[DFT (r2SCAN)] Ta on the Al site at the (101)[010] symmetric tilt grain boundary of θ-CuAl2, 4.34 solute atoms per nm² (remark: a lower structure of the clean boundary exists): shortest Ta-Cu contact = 2.75 Å, shortest Ta-Al contact = 2.78 Å, solute-induced expansion normal to the boundary (relative to the clean boundary) = 0.02 Å